Simulation summary

Within r2SCAN+rVV10, orthorhombic MgRb2H4 (Pnma) is found to have a crystal density of 2.38 g/cm3, a formation energy with respect to competing phases of 36 meV/atom and a cohesive energy of 2.15 eV/atom.
Within r²SCAN, Sc2BeZn (Fm-3m) is found to have an ω_log of 21.2 meV, a defect-free London length λ_L with the r2SCAN functional of 50 nm, a clean-limit coherence length (r2SCAN) of 2101 nm and a λ⟨ω²⟩ (r2SCAN) of 312 meV².
Within r2SCAN+rVV10, ZnBeBr4 (I222) is found to have a theoretical band gap E_g of 4.58 eV.
orthorhombic Th3CSb (Cmcm) was studied in r²SCAN, where its crystal density equals 10.51 g/cm3, its formation energy with respect to competing phases equals 16 meV/atom, its cohesive energy equals 6.25 eV/atom and its DOS at the Fermi level equals 0.73 per eV per atom.
cubic CsSnCl3 (Pm-3m) was studied in r2SCAN+rVV10 with independent particles and HSE06's gap, where absorption reaches 1 per μm, where its photon energy at which the absorption coefficient reaches 1 μm⁻¹ equals 1.17 eV.
Within r²SCAN, orthorhombic Be3Co8B6 (Cmmm) (NM calculation) is found to have a crystal density of 6.88 g/cm3, a cohesive energy of 5.25 eV/atom and a DOS at the Fermi level of 0.549 per eV per atom.
Within r²SCAN, KPtP (P213) is found to have a phonon-limited resistivity at room temperature along the most conductive direction (r2SCAN) of 37.35 uOhm cm, a resistivity ratio of the least conductive to the most conductive direction at the r2SCAN level of 1, an electrical resistivity due to phonon scattering at 77 K, calculated with Ziman's formula and the r2SCAN functional of 5.02 uOhm cm, a phonon-limited (1/ρ)(dρ/dT) at room temperature of 0.39 % per K, a Drude momentum relaxation time at room temperature calculated with r²SCAN of 18.2 fs and a Drude plasma frequency calculated with r2SCAN of 2.68 eV.
orthorhombic AlY2Si3 (Imm2) was studied in isotropic Eliashberg theory in r2SCAN, where its T_c obtained from the isotropic Eliashberg equations with the r²SCAN functional equals 1.7 K.